Simulation summary

Crystal  Space group  Case  Functional  τ_h at 2 eV (G₀W₀) [fs]  Hole IMFP at 2 eV (G0W0) [nm]  Inelastic mean free path (IMFP) of 5 eV electrons from G₀W₀ [nm]
LuTe3  Cmcm  start: r²SCAN  G0W0 from r2SCAN  6.7  3.2  2.0